* α-cristobalite SiO₂(101) surface carrying 4.9 Si-H per nm², O atom (in HO2; bonded to O, and to Si of the surface) of reacted O3 (split into OH (with H from the slab, on Si) and HO2 (with H from the slab, on Si)), at a coverage of 0.61/nm²: r2SCAN ΔSCF on r2SCAN+rVV10 geometries (remark: its lab check passed, but had no case like this; other products may be lower) initial-state component of the O 1s binding energy shift with respect to the substrate line 0.99 eV
* the aqueous cleavage of the Si-Si bond of SiH3-SiH3 (a cluster model of silicon) by water, 4 further explicit waters, in pure water, an alternative to the lowest path found, direct path with no adduct: LC-ωPBE-D3(BJ)/SMD//B3LYP-D4 (remark: this method missed its lab check) overall free-energy barrier ΔG‡ (25 °C, largest climb from the reactants or any earlier minimum) 143.7 kJ mol⁻¹
* anatase (titania), yttrium atom occupying a titanium lattice site, charge 0, spin 1/2, about C2v symmetry, nucleus: O with 2 Ti at 2.14 Å and 1 Y at 2.33 Å, with the most spin: DD-PBE0 on HSE06 geometries (remark: a lower, rearranged state exists) a_iso(¹⁷O) -41.2 MHz, A_dip(¹⁷O) (A∥ = A_iso + 2A_dip) -127 MHz, e²qQ/h for ¹⁷O -14.1 MHz, site spin magnetisation (Voronoi-cell integration) 0.864 electrons
* 4H-SiC(0001) (H-covered, one H atop each uppermost Si), recoil ejection of SiH from the surface, kick 50° from the outward normal at a random open azimuth to the group SiH as a whole, which has 3 Si-C bonds to the surface and whose Si lies 1.49 Å below the highest atom, 0.98 nm² cell at 0 K: r2SCAN molecular dynamics (remark: not checked against measurements) outward translational energy of desorbed SiH (estimated, 14.91 eV recoil) 0.01 eV, outward translational energy of desorbed SiH₂ (estimated, 22.82 eV recoil) 4.38 eV
* wurtzite ZnO with zirconium substituted on 2.08% of cation sites and a compensating cation-vacancy concentration of 2.08% of cation sites, fully relaxed, single Zn₄₆ZrO₄₈ SQS: DFT (LDA) (remark: not checked against measurements) a 3.207 Å, c-axis lattice constant 5.094 Å
* near-interface oxygen vacancy in a-Al₂O₃/a-SiO₂, 6.1 Å into the amorphous SiO2 from interface 1, total charge 0, reaction: among the atoms of Si-Si + HF, a step that breaks F-H and forms Si-H and Si-F: RPBE (remark: one path at one site in one model; may include a change elsewhere in the stack; not checked against measurements) final-state energy, EFS, with the bare neutral site and HF in the gas phase as the energy zero -3.49 eV
* Si–Si bond scission by HF₂⁻ in water for the silicon model cluster Si(OH)₃–SiF₃, 3 added explicit waters, c(etchant) = 1 mol/L, along the associative path: LC-ωPBE-D3(BJ)/SMD//B3LYP-D4 (remark: this method missed its lab check) Gibbs energy change ΔG for forming the prereaction complex from the separated reactants at 25 °C 8.8 kJ mol⁻¹, Gibbs free energy of the first transition state (Si-F bond formation) relative to the separated reactants at 25 °C 34.8 kJ mol⁻¹, Gibbs free energy of the first intermediate (adduct) relative to the separated reactants at 25 °C 4.0 kJ mol⁻¹, ΔG(TS2, Si–Si cleavage) vs. separated reactants at 25 °C 31.8 kJ mol⁻¹, ΔG(IM2) relative to isolated reactants (bond cleaved, new group on central atom, T = 25 °C) 9.5 kJ mol⁻¹, ΔG‡(TS3) relative to separated reactants (Si–O formation + 2 H transfers, 25 °C) 8.6 kJ mol⁻¹
* β-gallia (C2/m), zinc–germanium complex (Zn_Ga–Ge_Ga), charge state 0, at the Ga site coordinated by 4 O at 1.84–1.87 Å: DFT-r2SCAN Bader effective charge of an individual Ga atom at a distance of 4.6 Å from the defect center 1.91 e
* CHCN(ads) → CH(ads) + CN(ads) on mixed-terminated (Hf/N) HfN(100): harmonic transition-state theory on RPBE//rev-vdW-DF2 (remark: the barrier may be too low, as DFT didn't follow the whole path) log₁₀ of the forward rate constant kf (s⁻¹) at 200 °C -13.9, log₁₀ of the forward rate constant kf (s⁻¹) at 300 °C -9.1, log₁₀ of the forward rate constant kf (s⁻¹) at 400 °C -5.8, log10 kb (s⁻¹ per site, unit coverages) at 300 °C 3.4
* wurtzite gallium(III) nitride, fluorine–zinc complex (Fᵢ–Zn_Ga), charge -1, spin 1/2, about Cs symmetry, nucleus: Ga with 4 N at 1.94 to 1.95 Å, 4.14 Å from the atom with the most spin, mean of 2 alike: DFT-HSE06 (remark: the isotropic part lacks core polarization) gallium-69 contact hyperfine constant -3.41 MHz, anisotropic part (A∥ − a_iso)/2 of the ⁶⁹Ga hyperfine interaction 1.56 MHz
* bare Pt(111), Al atom (bonded to 9 Pt of the surface) of the adsorbed product of the step AlMe2* → AlMe* + Me* (earlier: AlMe3 monomer dissociates at its bond to Me), coverage 0.94 per nm²: r2SCAN+rVV10 (remark: one Me had left the Al atom beforehand, which the equation doesn't show; the program warned about the relaxation's electronic state; the product may have lower forms) d_min(Al_ads–Pt_surf) 2.39 Å, longest Al–Pt bond length to the surface 2.83 Å, vertical position with respect to the top non-H surface atom prior to adsorption -0.1 Å
* HfSiO₄ (hafnium orthosilicate) (I4₁/amd), gadolinium atom occupying a silicon lattice site: DFT-HSE06 (remark: the carriers may be the host's own; a charge may not be stable; the host's gap may be too narrow; not checked against measurements; 4f levels left out) (2+/3+) level relative to the valence band maximum 0.36 eV, (2+/3+) level's depth below the conduction band minimum 6.88 eV
* zircon (ZrSiO₄), vacancy–fluorine complex (V_O–F_O), at the energy minimum of the migration path: DFT-HSE06 (remark: a rival form or path lies close; not checked against measurements) relaxation volume (charge state +1, electron reservoir at the VBM) -2.6 Å³, ΔV_rel (q = +1, EF = EC) 1.8 Å³
* rutile MgF2 (P42/mnm), Ir on Mg's site: DD-RSH-CAM (remark: spin-orbit coupling matters here, and is left out; less sure for a partly filled d or f shell; the host's gap may be too wide) (+/2+) level relative to the valence band maximum 4.71 eV, (+/2+) level's depth below the conduction band minimum 9.51 eV, (0/+) level relative to the valence band maximum 8.79 eV, (0/+) level's depth below the conduction band minimum 5.42 eV, (-/0) level relative to the valence band maximum 10.70 eV, (-/0) level's depth below the conduction band minimum 3.52 eV
* zinc-blende GaAs (F-43m), B on Ga's site next to interstitial H, charge 0, spin 1/2, about C3v symmetry, nucleus: Ga with 4 As at 2.45 to 2.46 Å, 10.49 Å from the atom with the most spin, mean of 3 alike: r2SCAN on HSE06 geometries (remark: the isotropic part lacks core polarization; in a test radical the isotropic part was over 25% off the all-electron value) gallium-69 contact hyperfine constant 7.60 MHz, anisotropic part (A∥ − a_iso)/2 of the ⁶⁹Ga hyperfine interaction 0.20 MHz
* aqueous Si-Ge scission with the HF/H₃O⁺ pair as the etchant (SiH₂(GeH₃)-GeH₃ cluster for SiGe), extra explicit H2O: 3, etchant: 1 mol/L, preassociated, mechanism: associative: r2SCAN-D4/SMD//B3LYP-D4 (remark: this method missed its lab check) Gibbs energy change ΔG for forming the prereaction complex from the separated reactants at 25 °C 28.3 kJ mol⁻¹, Gibbs free energy of the first intermediate (adduct) relative to the separated reactants at 25 °C 111.9 kJ mol⁻¹, ΔG(IM2) relative to isolated reactants (bond cleaved, new group on central atom, T = 25 °C) 133.1 kJ mol⁻¹, G(product complex) − G(separated reactants) at 25 °C -21.1 kJ mol⁻¹
* corundum (aluminium oxide), yttrium–yttrium complex (Y_Al–Y_Al), lowest-energy configuration for each charge state: DFT-r2SCAN (remark: the supercell may bias an open shell's anisotropy; not checked against measurements) ∂E^f/∂ε_biax, (001) plane, tensile ε > 0, q = +1, EF = VBM -776 meV/%, dE_f/dε for uniaxial stress ∥ [100] (ε > 0 in tension, q = +1, EF = E_VBM, min. over orientations) -300 meV/%, strain coefficient of the formation energy (tension positive) for uniaxial loading along [100] with free lateral relaxation, most positive over orientations, charge +1, Fermi level at EV -257 meV/%
* the reaction HCOOH* → HCOO* + H* on Ir(111) precovered with 3.9 CO per nm², 1.03 nm² cell: r2SCAN+rVV10//rev-vdW-DF2 (remark: the same calculation in rev-vdW-DF2 missed its lab check on clean surfaces' barriers; any barrier to entering the layer is left out) apparent activation energy relative to the gas-phase reactant -0.44 eV
* adsorbate-free cubic-phase TaN(100) with structural distortion, surface Ta atom (bonded to H and 4 N, and to Si of the adsorbate; 0.5 Å below the adsorbate-free surface's top heavy atom; one of 2 alike) beside reacted SiH3 (split into SiH (on N and Ta) and 2 × H (on Ta)), at a coverage of 0.65/nm²: r2SCAN ΔSCF on r2SCAN+rVV10 geometries (remark: its lab check passed, but had no case like this; the thin slab distorts; the surface is metastable, as it has a lower form; the slab is probably too thin, so it may be 0.4 eV off; other products may be lower) ΔBE(Ta 4f7/2) vs. the substrate peak -0.94 eV, initial-state component of the Ta 4f7/2 binding energy shift with respect to the substrate line -1.19 eV, final-state contribution to the Ta 4f7/2 core-level shift relative to the substrate peak 0.25 eV
* amorphous Ga-Zn oxide (Ga:Zn = 5:1), O atom (bonded to 3 Ga; 3.91 Å from the defect) at interstitial H (charge +1; as a hydroxyl; nearest metals Ga at 2.4 Å, Ga at 2.5 Å, Ga at 2.5 Å, Zn at 3.0 Å and Ga at 3.1 Å): DFT-r2SCAN (remark: such values missed their lab check; a learned potential made the glass) nuclear quadrupole coupling constant C_Q of ¹⁷O 4.35 MHz, asymmetry ηQ of the quadrupole coupling tensor 0.89
* interstitial H near the SiO₂/Si(001) interface, amorphous SiO₂ layer, 0.6 Å away from interface 1, bonded to 2 silicon atom(s) when the charge is +1 and 1 when it is -1: DFT-HSE06 (remark: one site in one model; its depth differs with its charge) net spin polarization N↑ − N↓ in charge state +1 0.00 μB, distance from the H atom to its nearest bonded neighbor, Si, in the +1 charge state 1.587 Å, IAO-based partial atomic charge on H at total charge +1 -0.16 e
* amorphous oxide of Ga and Zn in the atomic ratio 2:1, O atom (bonded to 3 Ga; 2.51 Å from the defect) at interstitial H (charge -1; as a hydroxyl; nearest metals Ga at 2.5 Å, Ga at 2.7 Å, Ga at 3.1 Å, Ga at 3.3 Å and Ga at 3.3 Å): DFT-r2SCAN (remark: such values missed their lab check; a learned potential made the glass; metals trap two of the electrons; includes a lasting rearrangement of the glass) nuclear quadrupole coupling constant C_Q of ¹⁷O 4.69 MHz, asymmetry ηQ of the quadrupole coupling tensor 0.80
* Zn2SnO4 (P4122) with Hf on 3.12% of the Zn sites (7.7×10²⁰ cm⁻³), periodic array of neutral dopants, site beside 6 O, at the undoped r2SCAN lattice, no spin-orbit coupling: TASK on r2SCAN geometries (remark: the same calculation in HSE06 missed its lab check) rigid-band optical mass m*_opt along c of the undoped crystal at matched electron density 0.482 m0, optical effective mass normal to c of the undoped host at the same electron density in the rigid-band approximation 0.489 m0
* amorphous indium gallium zinc oxide with an atomic ratio of In:Ga:Zn = 1:2:1, O atom (bonded to 1 In, 1 Ga and 1 Zn; 3.07 Å from the defect) at an O vacancy (charge 0; the missing O was bonded to 2 Ga and 1 Zn; nearest metals Zn at 1.6 Å, Ga at 1.7 Å, Ga at 2.3 Å, Ga at 2.8 Å and Zn at 3.7 Å): DFT-r2SCAN (remark: such values missed their lab check; a learned potential made the glass) nuclear quadrupole coupling constant C_Q of ¹⁷O 3.81 MHz, asymmetry ηQ of the quadrupole coupling tensor 0.44